DFT results

[PBEsol on r2SCAN geometries] Os (P63/mmc), Mo on Os's site (remark: not checked against measurements): solution energy (against bulk Mo) = -0.35 eV
[PBEsol on r2SCAN geometries] tetragonal molybdenum disilicide (I4/mmm, #139), substitutional Na impurity at the Mo site (remark: not checked against measurements; may not be converged with the cell's size): solution energy (against bulk Na and bulk Mo) = 4.80 eV
[RPBE on r2SCAN geometries] Ti (P63/mmc), Mo on Ti's site (remark: not checked against measurements): solution energy (against bulk Mo) = 0.54 eV
[rev-vdW-DF2 on r2SCAN+rVV10 geometries] carbon-doped oxide (SiCOH) with one CH3 for every three Si (amorphous Si30C10O55H30 model), one Xe atom, lowest-energy site in one cell, centered 2.72 Å from the nearest atom of the pristine glass, shortest contact Xe–H 3.14 Å (remark: not checked against measurements; the glass is a bond-switching model): solution energy (from the free gas, negative if bound) = -0.24 eV
[PBE0-D3(BJ) on r2SCAN+rVV10 geometries] amorphous SiOCN network in which 11% of the atoms are hydrogen (simulation cell Si40O40N18C10H14), one Xe atom, lowest-energy site in one cell, centered 3.18 Å from the nearest atom of the pristine glass, shortest contact Xe–H 3.20 Å (remark: not checked against measurements; the glass is a bond-switching model): solution energy (from the free gas, negative if bound) = -0.51 eV
[DD-PBE0 on r2SCAN geometries] amorphous In2O3 with one added Cu atom, q = +2, midgap Fermi level, mean over the most stable site in each supercell (remark: not checked against measurements; a learned potential made the glass): solution energy (against a free Cu atom) = -4.88 eV
[PBE0-D3(BJ) on r2SCAN+rVV10 geometries] amorphous sp²-bonded BN, one Ne atom, at one cell's lowest site, centred 2.86 Å from the nearest atom of the undisturbed glass, closest contact Ne to N 2.90 Å (remark: not checked against measurements; the glass is a bond-switching model): solution energy (from the free gas, negative if bound) = -0.01 eV
[PBEsol on r2SCAN geometries] an extra Tl atom in amorphous Pd78Cu6Si16, relaxed from the largest voids, mean over sites (remark: not checked against measurements; a learned potential made the glass): solution energy (against bulk Tl) = 0.15 eV, solution energy at the easiest hop's saddle (against bulk Tl) = 1.15 eV
[r2SCAN on r2SCAN+rVV10 geometries] amorphous Al3O3N, one He atom, at one cell's lowest site, centred 2.54 Å from the nearest atom of the undisturbed glass, closest contact He to O 2.57 Å (remark: not checked against measurements; a learned potential made the glass): solution energy (from the free gas, negative if bound) = 0.15 eV
[PBEsol on r2SCAN geometries] tetragonal dititanium nitride (P4_2/mnm, #136), substitutional Ag impurity at the Ti site, element-rich limits at μi = μi(pure element) or where a vacancy formation energy reaches zero, other compounds neglected (remark: not checked against measurements): solution energy (Ti-rich, Ag from bulk Ag) = 4.17 eV, solution energy (N-rich, Ag from bulk Ag) = 1.97 eV
[optB86b-vdW on r2SCAN geometries] cubic ruthenium aluminide (Pm-3m, #221), substitutional Zn impurity at the Al site (remark: not checked against measurements): solution energy (against bulk Zn and bulk Al) = 1.63 eV
[PBE0-D3(BJ) on r2SCAN+rVV10 geometries] silicon (amorphous, hydrogenated, 10 at.% H, cell formula H12Si108), one HF molecule, deepest energy well in a single cell, centered 2.31 Å from the closest atom of the undisturbed matrix, with a closest H–H contact of 1.51 Å (remark: not checked against measurements; a learned potential made the glass; for the intact gas, which may also react with the glass): solution energy (from the free gas, negative if bound) = -0.29 eV
[RPBE on r2SCAN geometries] hexagonal pentatitanium trisilicide (P6_3/mcm, #193), substitutional Zn impurity at the Ti site, energetically preferred inequivalent site, rich-limit μ set by the bulk elements or by vacancies forming spontaneously, secondary compounds excluded (remark: not checked against measurements): solution energy (Ti-rich, Zn from bulk Zn) = 1.74 eV, solution energy (Si-rich, Zn from bulk Zn) = 0.54 eV
[r2SCAN+rVV10 on r2SCAN geometries] an extra Li atom in borosilicate glass with four B to 15 Si, charge 0, mean over cells' lowest sites (remark: not checked against measurements; the glass is a bond-switching model; charge or spin leaves the guest in some cells): solution energy (against bulk Li) = 0.45 eV, solution energy (against a free Li atom) = -1.17 eV
[r2SCAN] an extra Cu atom in amorphous AlN, charge -1, Fermi level at mid-gap, mean over cells' lowest sites (remark: not checked against measurements; a learned potential made the glass): solution energy (against bulk Cu) = 2.22 eV, solution energy (against a free Cu atom) = -1.68 eV
[r2SCAN] cubic nickel monoaluminide (Pm-3m, #221), substitutional Na impurity at the Al site (remark: not checked against measurements): solution energy (against bulk Na and bulk Al) = 3.07 eV